We ran DFT-PBEsol on Sc4PdAg3 (space group P4/mmm) and found that its electron-phonon resistivity at 300 K is 21.8 μΩ·cm.

We ran DFT-r2SCAN on Ag3Sn (space group Pmm2) (remark: doubtful) and found that its λep is 0.454 and its electronic MFP λe (T = 300 K) is 12.05 nm.

We ran DFT-HSE06 on CdBr3 (space group C2) (remark: doubtful: it relaxed to a cell whose proportions differ from the given one's by over 8%) and found that its calculated band gap is 3.59 eV.

When Sc2HfPd (space group P4/mmm) is calculated with DFT-r2SCAN, the basal-plane ρλ is 7.617 10⁻¹⁶ Ω m² and the c-axis resistivity scaling figure of merit (ρ0λ) is 19.85 10⁻¹⁶ Ω m².

We ran DFT (LDA) on MgLaAgP2 (space group P3m1) (using the MgLaAuP2 cell parameters) and found that its lowest optical phonon frequency at Γ (imaginary shown as negative) is 97.28 cm^-1.

We ran OFR2 on IrRhZnAl (space group F-43m) (biaxially strained by -2.4% in the (110) plane) and found that its N(E) within ~0.2 eV of EF is 0.242 states/eV per atom, its mean Fermi speed is 9.248 10⁵ m/s, its E(ε) − E(0) is 23.35 meV atom⁻¹ and its mean in-plane normal stress in the tension-positive convention is -11.85 GPa.

We ran optPBE-vdW on Cd3ZnSe4 (space group I-42m) and found that its lowest optical phonon frequency at Γ (imaginary shown as negative) is 39.67 cm^-1.

When Sc2GaN3 (space group Immm) is calculated with B3LYP, the calculated band gap is 2.38 eV.

We ran DFT-r2SCAN on AlB2PAs2 (space group Imm2) (+2.4% strain applied along the [010] axis) and found that its lowest optical phonon frequency at Γ (imaginary shown as negative) is 158.8 cm^-1, its orientation-averaged phonon thermal conductivity at 300 K is 100.2 W/m-K and its lattice thermal conductivity (κxx + κyy + κzz)/3 at 300 K with one isotope per element is 101.3 W/m-K.

When Si3C (space group P-3m1) is calculated with MEAM (force field), the mean atomic volume is 15.2 Å³/atom.

When Ti5Pd (space group P4/mmm) is calculated with DFT-r2SCAN, the compression modulus is 127 GPa.

We ran DFT-PBEsol on ordered AlAs0.5P0.5 (space group R3m) and found that its elastic stiffness constant C13 is 42.17 GPa, its elastic stiffness constant C33 is 153.3 GPa, its elastic stiffness constant C44 is 37.36 GPa, its νH is 0.272, its theoretical Vickers hardness (Hv, empirical model) is 6.422 GPa and its longitudinal wave speed cL in a polycrystal is 6.654 km/s.

We ran GAM on Ba4P2ClBr (space group P2/m) (remark: without LO-TO splitting) and found that its highest optical phonon frequency at Γ is 230 cm^-1.

When ZrTe2S6 (space group C2/m) (-3% (001) biaxial strain, out-of-plane dimension fixed) is calculated with r2SCAN+D3(BJ), the calculated band gap is 0.90 eV.

We ran r2SCAN+D3(BJ) on pyrite-type GeN2 (space group Pa-3) (+1.5% biaxial strain in the (001) plane) and found that its static εr is 15.4.

We ran PET-OMAD-S (machine-learned potential) on Ga2AlBi3 (space group Pmm2) (remark: without LO-TO splitting) and found that its highest optical phonon frequency at Γ is 280 cm^-1.